Calculated properties

[r2SCAN] tetragonal Lu4HfN4 [I4/m]: cell volume per atom = 14.4 Å3/atom
[HSE06, on the structure from r2SCAN, of the electrons alone, at long wavelengths] zincblende aluminum monophosphide: HSE06 birefringence = 0.000, refractive index from the HSE06 hybrid functional = 2.686 [experimental value: refractive index 3 (zincblende, 300 K)]